DFT results

GGA-PBEsol run on α-cristobalite SiO₂(101) with a single-silanol density of 4.9 nm⁻², band of the O-H stretch of OH bonded to Hf (the 2nd highest in wavenumber of 3 such; one mode per cell) at the reacting site before the step Hf-O-H* + ZrCl4 → Hf-O-ZrCl3* + HCl (earlier: HfCl4 binds at O-H and loses Cl as HCl, then H2O replaces the grafted group's Cl with OH, releasing HCl (three times)), 1.6 nm² supercell (remark: not checked against measurements) finished: out-of-plane IR intensity per cell = 0.8 km/mol
GGA-PBEsol run on F–Si(111) (one Si–F bond per surface Si), band of the Si-F stretch of F bonded to Si (one mode per cell), 1.2 nm² supercell (remark: not checked against measurements; an idealized termination) finished: out-of-plane IR intensity per cell = 220 km/mol